Simulation summary

- substitutional nitrogen impurity (N_O) in amorphous In-Ga-Zn-O of composition In:Ga:Zn = 2:2:1, O site, original bond lengths 1.91 Å (Zn) and 2.14, 2.18, 2.25 Å (In), Fermi energy at the CBM, relative to ½N2 and ½O2: HISS (remark: a learned potential made the glass; not checked against measurements, and a related check on crystals missed; a single hole may be bound too weakly; one site in one model) formation energy (charge 0) 5.11 eV
- O interstitial defect in amorphous InGaZnO4, at a site where it rests at charge 0 as a peroxide ion, with O bonded to Zn at 1.97 Å, Zn at 2.02 Å, In at 2.52 Å, and O bonded to Ga at 1.92 Å, In at 2.23 Å, Fermi level at the conduction band minimum, against ½O2: HSE06 (relaxed in HSE06) (remark: a learned potential made the glass; not checked against measurements, and a related check on crystals missed; one site in one model; a lower form of another sort isn't counted) formation energy (charge -1) 0.58 eV
- cyclo-C(CH3)N(CH3)SiN(CH3)_ads at the Ru(10-11) surface: rev-vdW-DF2 (remark: this method missed its lab check) formation energy (against CH4(g), NH3(g), SiH4(g) and H2(g)) 0.99 eV
- SiN(C(CH3)(NCH3))(CH3) on Ni/Si-terminated NiSi(111): rev-vdW-DF2 (remark: this method missed its lab check) formation energy (against CH4(g), NH3(g), SiH4(g) and H2(g)) 1.98 eV
- CH3C(CH3)NC(CH3)(O)O/Cu(111) adsorption system: optB88-vdW//rev-vdW-DF2 (remark: the same calculation in rev-vdW-DF2 missed its lab check) formation energy (against CH4(g), NH3(g), H2O(g) and H2(g)) 5.26 eV
- an O vacancy in amorphous In-Ga-Zn oxide (In:Ga:Zn = 4:2:3), mean over sites, Fermi level at the conduction band minimum, against ½O2: DD-PBE0 (remark: a learned potential made the glass; not checked against measurements) formation energy (charge +2) 3.78 eV
- TaHCp2 adsorbed on N-terminated ε-TaN(10-11): r²SCAN+rVV10//rev-vdW-DF2 (remark: the same calculation in rev-vdW-DF2 missed its lab check; a pose with a barely broken bond is lower; some starts fell apart, so it may be short-lived) formation energy (against Ta(s), CH4(g) and H2(g)) 9.08 eV
- BF* on B-precovered Mo(110), 23.2 B nm⁻², slab area 1.12 × 10⁻¹⁴ cm² per cell: rev-vdW-DF2 (remark: this method missed its lab check on clean surfaces) formation energy (against BH3(g), HF(g) and H2(g)) -2.97 eV, change in adsorption energy from the clean surface (positive if weaker) -0.34 eV
- F on O's site in amorphous In-Zn oxide (In:Zn = 1:1), at an O site originally bonded to Zn at 1.96 Å, In at 2.02 Å, In at 2.14 Å, Fermi level at the conduction band minimum, against ½F2 and ½O2: HISS (remark: a learned potential made the glass; not checked against measurements; one site in one model) formation energy (charge +1) -1.16 eV, formation energy (charge -1) 0.30 eV
- oxygen vacancy near the interface of silicon (001) with Si4O5N2, in a-Si4O5N2 4.7 Å from interface 1, at a site bound to 2 Si, Fermi energy at the Si valence-band edge, against the isolated O2 molecule: HISS (remark: one site in one model; the defect moves or rebonds away from this site; probably a metastable form; not converged with the cell's size; not checked against measurements) formation energy (charge +2) 6.29 eV
- Ti(CH3CH(CH3)O) adspecies on the Al-terminated (110) surface of Al3Ti: r²SCAN+rVV10//rev-vdW-DF2 (remark: the same calculation in rev-vdW-DF2 missed its lab check) formation energy (against Ti(s), CH4(g), H2O(g) and H2(g)) 0.63 eV
- SiF3* on Si-terminated t-WSi2(112): optB88-vdW//rev-vdW-DF2 (remark: the same calculation in rev-vdW-DF2 missed its lab check) formation energy (against HF(g), SiH4(g) and H2(g)) -4.85 eV
- substitutional N on the O site in amorphous In-Ga-O (In:Ga = 2:1), O site, host d(O–In) = 2.08, 2.14, 2.15, 2.40 Å, EF = E_CBM, μ = ½E(N2) and ½E(O2): HSE06 (relaxed in HSE06) (remark: a learned potential made the glass; not checked against measurements, and a related check on crystals missed; one site in one model) formation energy (charge +1) 6.02 eV, formation energy (charge 0) 4.78 eV, formation energy (charge -1) 4.11 eV
- Se vacancy near the interface of h-BN on monolayer WSe2, 1.6 Å into the monolayer WSe2 from interface 2, at a site bonded to 3 W, Fermi level at the VBM of monolayer WSe2, against trigonal Se: HSE06+D3(BJ) (remark: one site in one model; includes a wider rearrangement of the stack; not converged with the cell's size; not checked against measurements) formation energy (charge -2) 6.86 eV
- Rh(C2H4)/Rh(211) adsorption system: r²SCAN+rVV10//rev-vdW-DF2 (remark: the same calculation in rev-vdW-DF2 missed its lab check; the slab's lower magnetic state isn't used) formation energy (against Rh(s), CH4(g) and H2(g)) 1.23 eV
- atomic carbon adsorbed on iridium (111) with CO preadsorbed at 3.9 per nm², slab area 1.03 × 10⁻¹⁴ cm² per cell: optB88-vdW//rev-vdW-DF2 (remark: the same calculation in rev-vdW-DF2 missed its lab check on clean surfaces) formation energy (against CH4(g) and H2(g)) 1.64 eV, change in adsorption energy from the clean surface (positive if weaker) 0.18 eV
- Ir(CH2CHCH2)2(CH2CCH2) adsorbed on Si-terminated IrSi(011) (axes b < a < c): RPBE//rev-vdW-DF2 (remark: the same calculation in rev-vdW-DF2 missed its lab check) formation energy (against Ir(s), CH4(g) and H2(g)) 10.84 eV
- CH2N(CH2)CHC adsorption on Ni-terminated δ-Ni2Si(100), axes ordered b < a < c: rev-vdW-DF2 (remark: this method missed its lab check) formation energy (against CH4(g), NH3(g) and H2(g)) 5.51 eV
- cyclo[CH(SiI)CHCHCHCH] adsorbed on the mixed Ru/Si-terminated (110) surface of CsCl-type RuSi: RPBE//rev-vdW-DF2 (remark: the same calculation in rev-vdW-DF2 missed its lab check) formation energy (against HI(g), SiH4(g), CH4(g) and H2(g)) 5.44 eV
- Nb(CH3)Cl on Si-terminated NbSi2(10-12): rev-vdW-DF2 (remark: this method missed its lab check) formation energy (against Nb(s), CH4(g), HCl(g) and H2(g)) -1.44 eV
- RuO3(OH) adsorbed on Al-terminated RuAl(100): r²SCAN+rVV10//rev-vdW-DF2 (remark: the same calculation in rev-vdW-DF2 missed its lab check) formation energy (against Ru(s), H2O(g) and H2(g)) -1.87 eV
- F on O's site in amorphous In-Ga-Zn oxide (In:Ga:Zn = 5:1:6), at an O site originally bonded to Ga at 1.90 Å, Zn at 1.97 Å, In at 2.11 Å, Zn at 2.12 Å, Fermi level at the conduction band minimum, against ½F2 and ½O2: HSE06 hybrid DFT (remark: a learned potential made the glass; not checked against measurements; one site in one model; includes a lasting rearrangement of the glass) formation energy (charge -1) 1.15 eV
- substitutional N on the O site in amorphous In-Ga-O (In:Ga = 1:2), averaged across sites, EF at the CBM, relative to half the N2 and half the O2 energies: HSE06 hybrid DFT (remark: a learned potential made the glass; not checked against measurements, and a related check on crystals missed; a single hole may be bound too weakly) formation energy (charge 0) 4.72 eV
- SiH3SiH2 adsorbed on Mo/Si-terminated tetragonal MoSi2(110): optB88-vdW//rev-vdW-DF2 (remark: the same calculation in rev-vdW-DF2 missed its lab check; an adsorbate has partly split) formation energy (against SiH4(g) and H2(g)) -1.81 eV